Computed values

At the PBE+D3(BJ) level, MgInAlO4 (space group R3m) shows a computed E_gap of 2.4 eV.
According to PET-MAD-S 1.6 (machine-learned potential), neutral silver on the sodium site in AgNaSe (space group P4/nmm, no. 129) (24-atom cell, from the pure elements) has a formation energy of 2.0 eV.
At the PW91 level, AlB2N3(100) (space group I-4m2, no. 119) (5.4 Å film) shows an electron affinity (EA) of 3.6 eV.
At the WC level, the (111) surface of FeSi2 (space group Fm-3m) (15.6 Å film) (remark: doubtful: it includes the strain energy of another functional's geometry) shows a γ_surf of 1.5 J/m².
At the GGA-PBEsol level, a neutral vacant arsenic site (site 2 of 5) in GaIn4As5 (space group Cm, no. 8) (30-atom cell) shows an average outward displacement of the defect's nearest neighbors of -0.354 Å and a maximum host-atom displacement Δr_max of 0.451 Å.
According to PET-MAD-S 1.6 (machine-learned potential), Sc3AlN4 (space group Pm-3m) has a formation energy of -1.9 eV/atom.
At the GGA-PBEsol level, the (010) surface of FeCoNi (space group Imm2) (3.5 Å film) shows a magnetization M of 1.8 μ_B/atom.
According to PET-OMat-S (machine-learned potential), phosphorus at the tellurium position (site 2 of 4) in a sheet of BiSbSeTe2 (1 in 8) has a substitution energy of 1.1 eV.